Q: What does r2SCAN+rVV10 give for SrGe2F6 (space group C2/m)?
A: The rate of change of the band gap with pressure is -85.9 meV/GPa, the calculated slope of Eg versus the natural logarithm of volume is 2.97 eV, the calculated direct band gap deformation potential ∂Eg,dir/∂ln V is 3.69 eV and the bulk modulus is 34.6 GPa.

Q: What does DFT-r2SCAN give for Mg2TiGeN4 (space group Pmn21)?
A: The rate of change of the band gap with pressure is 17.8 meV/GPa, the calculated slope of Eg versus the natural logarithm of volume is -2.74 eV, the calculated direct band gap deformation potential ∂Eg,dir/∂ln V is -2.81 eV and the bulk modulus is 153 GPa.

Task: estimate the DFT-r2SCAN result for ZrCu2SeS2 (space group C2/m).
Answer: rate of change of the band gap with pressure -52.2 meV/GPa, calculated slope of Eg versus the natural logarithm of volume 2.34 eV, calculated direct band gap deformation potential ∂Eg,dir/∂ln V 1.05 eV and bulk modulus 44.8 GPa

Task: estimate the r2SCAN+rVV10 result for C12H24N10O8Zn (space group P-1).
Answer: rate of change of the band gap with pressure -61.5 meV/GPa, calculated slope of Eg versus the natural logarithm of volume 1.32 eV, calculated direct band gap deformation potential ∂Eg,dir/∂ln V 1.21 eV and bulk modulus 21.5 GPa